DFT results

| Crystal | System | Method | Remark | ¹⁷O quadrupole coupling constant (C_Q) [MHz] |
|---|---|---|---|---|
| amorphous InGaZnO4 (cooled at 270 K/ps) | O atom (bonded to 2 In and 2 Zn; 3.53 Å from the defect) at an O vacancy holding one H (charge +1; as H on metal; the missing O was bonded to 1 In, 1 Ga and 1 Zn; nearest metals Ga at 1.8 Å, Zn at 1.9 Å, In at 2.2 Å, Zn at 3.2 Å and Ga at 3.2 Å) | LAK on r2SCAN geometries | such values missed their lab check; a learned potential made the glass | 1.99 |